Crystal  System  Method  Remark  Harmonic wavenumber [cm^-1]
α-cristobalite SiO2(101) with 4.9 single silanols per nm²  band of the Si-O stretch of OH bonded to Hf and Si (one mode per cell) at the reacting site after the step O-HfCl3* + H2Se → O-HfCl2(SeH)* + HCl (earlier: HfCl4 binds at O-H and loses Cl as HCl), 1.6 nm² cell  HSE06-D3(BJ)  such values missed their lab check in r2SCAN+rVV10; the product may have lower forms  830